[r2SCAN] Ca12Al14O33 (space group I-4): ΔH_f = -3.30 eV per atom [expt.: Ca12Al14O33 (I-43d): formation enthalpy -19430 kJ/mol (298 K)]
[r²SCAN+rVV10] AlSiTe (space group R-3m): ΔH_f = -0.29 eV per atom
[r2SCAN] Ba3Al10GeO20 (space group C2/m): ΔH_f = -3.21 eV per atom
[r2SCAN] La2Hf2O7 (space group Cmc21): ΔH_f = -3.78 eV per atom
[r²SCAN+rVV10] C2H6KN4O4P (space group Fdd2): ΔH_f = -1.00 eV per atom
[r2SCAN] Ag2CdGeS4 (space group I-42m): ΔH_f = -0.43 eV per atom
[r²SCAN+U] MnF2 (space group Pbcn): ΔH_f = -2.95 eV per atom [expt.: MnF2 (P42/mnm): formation enthalpy -803 kJ/mol (298 K)]
[r2SCAN] Na3OCl (space group Pm-3m): ΔH_f = -1.65 eV per atom
[r2SCAN] BaCuO2 (space group Cmcm): ΔH_f = -1.86 eV per atom
[r2SCAN] Sr2ZnSnO5 (space group Cmc21): ΔH_f = -2.35 eV per atom
[r2SCAN] thiospinel CuIr2S4 (space group Fd-3m): ΔH_f = -0.49 eV per atom
[r²SCAN+rVV10] NaI·2H2O (space group P-1): ΔH_f = -1.18 eV per atom [expt.: formation enthalpy -883 kJ/mol for NaI(H2O)2 (298 K)]
[r2SCAN] InAlO2 (space group R-3m): ΔH_f = -2.39 eV per atom
[r2SCAN] FeTe2 (space group Pa-3): ΔH_f = -0.04 eV per atom [expt.: FeTe2 (Pnnm): formation enthalpy -17.2 kcal/mol (298 K)]
[r2SCAN] Cu2CdSiSe4 (space group I-42m): ΔH_f = -0.47 eV per atom
[r2SCAN] Ba2Cu2P2Te2O13 (space group C2/c): ΔH_f = -2.04 eV per atom